First-principles data

With hybrid DFT (HSE06), we obtain for a Pm_Sn center in monoclinic Bi₃InSn₂Se₈ [C2/m, monoclinic] (remark: 4f levels left out) a trap level E_t − E_v (0/+) of 0.65 eV and a trap depth E_c − E_t (0/+) of 0.00 eV.

With r2SCAN+rVV10, we obtain for the (110) surface of tetragonal ordered AgIn₀.₅Al₀.₅Te₂ [I4̄, tetragonal] (top layer AgAlTe₂, then Te and, on the other side, top layer Te, then AgIn) a mean surface energy γ of 0.41 J/m^2 and a tensile surface stress averaged over both faces and all in-plane directions of 0.6 N/m.

With PBE0, we obtain for La on Al's site next to Zr on Al's site in alpha-Al2O3 [R-3c] a binding energy E_b for (La_Al–Zr_Al)³⁺ from La_Al²⁺ + Zr_Al⁺ (> 0 is attractive) of -0.23 eV, a binding energy E_b for (La_Al–Zr_Al)²⁺ from La_Al⁺ + Zr_Al⁺ (> 0 is attractive) of 0.06 eV, a binding energy E_b for (La_Al–Zr_Al)⁺ from La_Al⁰ + Zr_Al⁺ (> 0 is attractive) of 0.37 eV, a binding energy E_b for (La_Al–Zr_Al)⁰ from La_Al⁰ + Zr_Al⁰ (> 0 is attractive) of 0.38 eV and a binding energy E_b for (La_Al–Zr_Al)⁻ from La_Al⁰ + Zr_Al⁻ (> 0 is attractive) of 0.75 eV.

With r2SCAN with HSE06 band edges, we obtain for a Taᵢ center in orthorhombic AlTaO₄ (aluminum orthotantalate) [Pbcn, orthorhombic] (remark: further charges may be stable) a trap level E_t − E_v (3+/5+) of 3.77 eV, a trap depth E_c − E_t (3+/5+) of 1.19 eV, a trap level E_t − E_v (+/3+) of 3.84 eV, a trap depth E_c − E_t (+/3+) of 1.12 eV, a trap level E_t − E_v (0/+) of 4.00 eV and a trap depth E_c − E_t (0/+) of 0.96 eV.

Calculations on the (101) surface of tetragonal PrNi₂Ge₂ [I4/mmm, tetragonal] (top layer a half-occupied layer of Pr, then Ni) with DFT (r2SCAN) yield a surface relaxation Δz of the outer Pr atoms (relative to the slab center, outward positive) of -0.27 Å.

Calculations on a neutral Tb vacancy in TbRhSn [P-62m] (Tb-rich) with DFT (r2SCAN) yield a formation energy E_f of 3.89 eV.

Calculations on the (110) surface of tetragonal CuHg₂GaS₄ [I4̄, tetragonal] (top layer a half-occupied layer of CuHg, then S, from the bulk band edges) with DFT (r2SCAN) yield a VBM depth below vacuum of 5.99 eV.

With DFT (r2SCAN), we obtain for the (101) surface of tetragonal LaAu₂Si₂ [I4/mmm, tetragonal] (top layer La, then Au) an E_vac − E_F of 2.15 eV.

Calculations on a Va_O center in cubic ordered In₁.₅Ga₀.₅O₃ [Ia3̄, cubic] with r2SCAN with HSE06 band edges (remark: further charges may be stable) yield a trap level E_t − E_v (+/2+) of 2.43 eV, a trap depth E_c − E_t (+/2+) of 0.32 eV, a trap level E_t − E_v (0/+) of 2.55 eV and a trap depth E_c − E_t (0/+) of 0.20 eV.

With DFT (r2SCAN), we obtain for the (001) surface of tetragonal LaCo₂Ge₂ [I4/mmm, tetragonal] (top layer La, then Ge) an E_vac − E_F of 2.23 eV.

With DFT (r2SCAN), we obtain for the (021) surface of orthorhombic Pd₃Be [Cmcm, orthorhombic] (top layer Pd, then Pd and Be) an E_vac − E_F of 4.86 eV.

With r2SCAN+rVV10 with HSE06 band edges, we obtain for a Va_Se center in rhombohedral Ga₇Se₁₀ [R32, rhombohedral] (Wyckoff position 9d at (0.59, 0, 0)) (remark: further charges may be stable) a trap level E_t − E_v (−/0) of 1.45 eV, a trap depth E_c − E_t (−/0) of 1.11 eV, a trap level E_t − E_v (2−/−) of 1.84 eV and a trap depth E_c − E_t (2−/−) of 0.71 eV.